Simulation summary

The reaction [C2H3O2]* + CoCp(CO)2 → [C2H3O2]Co(C5H5)(CO)* + CO (CoCp(CO)2 = dicarbonyl(cyclopentadienyl)cobalt) at a full inhibitor layer of acetic acid (bound by AcOH + OH* → C2H3O2* + H2O; 3.4 per nm²), less one molecule per cell, on amorphous SiO2 with 4.1×10¹⁴ OH/cm² (slab cell with a surface area of 1.45 nm²) was studied in HSE06-D3(BJ)//r2SCAN+rVV10 (remark: not checked against measurements; one patch of a glass that a learned potential made; the slab has a lower form), where its energy of the adsorbed products relative to the separated reactants equals 0.86 eV. Tetrakis(dimethylamido)hafnium adsorbed on a full inhibitor layer of aniline (bound by aniline + OH* → C6H6N* + H2O; 3.3 per nm²), less one molecule per cell, on hydroxylated hexagonal La2O3(0001) (10.0 OH/nm²) (slab cell with a surface area of 1.20 nm²) was studied in transition-state theory on ωB97M-V//r2SCAN+rVV10 (remark: not checked against measurements; the slab has a lower form; the surface has many forms, and lower ones may exist; with estimated vibrations), where its Arrhenius activation energy of molecular desorption at 250 °C equals 0.93 eV, its base-10 logarithm of the rate constant for desorption of the intact molecule in s⁻¹ at 150 °C equals 7.9, its base-10 logarithm of the rate constant for desorption of the intact molecule in s⁻¹ at 250 °C equals 10.1 and its base-10 logarithm of the rate constant for desorption of the intact molecule in s⁻¹ at 350 °C equals 11.5.